fcc Cu(111) / 1 atomic plane of hcp Ru(0001) / fcc Cu(111) junction, listed from the bottom up, coherent, strained by up to 6.5%, close-packed rows parallel, the two leads aligned; PBEsol + Landauer transport (remark: the same calculation in r2SCAN missed its lab check on sharp joins of pure metals; an idealized interface; its magnetic state is unsure); spin-up channel area-specific resistance: 0.687 fΩ m²; spin-down channel area-specific resistance: 0.687 fΩ m²
CoCp(CO) adsorbed on Co(0001); rev-vdW-DF2; shortest Co-Co bond length at the adsorbate/surface interface: 2.31 Å; shortest C–Co bond length between adsorbate and surface: 2.04 Å; shortest O–Co bond length between adsorbate and surface: 2.08 Å; largest Co-C bond length inside the adsorbate: 2.12 Å; length of the C–C bond in the adsorbed state: 1.43 Å; C–O bond length in the adsorbate: 1.25 Å
SiO2 on Si0.75Ge0.25(110) strained to Si, Ge atom (bonded to 2 Si at 2.42 to 2.53 Å and 1 Ge at 2.47 Å; 2.0 Å from the defect's centre; 6.3 Å into the Si0.75Ge0.25 from the interface) at a Si vacancy (charge 0; 4.5 Å into the Si0.75Ge0.25 from the interface) in a stack; r2SCAN ΔSCF on HSE06 geometries (remark: atoms' shifts narrowly missed their lab check; one small model of the interface); Ge 2p core-level shift relative to the mean binding energy inside defect-free Si0.75Ge0.25: 0.01 eV
rock salt GaN with Zn on 12.5% of the cation sites and Mo on 4.17% of the cation sites, stress-free, one quasi-random Ga40Zn6Mo2N48 cell; HSE06 on r2SCAN+rVV10 geometries (remark: this method missed its lab check); calculated band gap Eg (counting any defect levels): 1.86 eV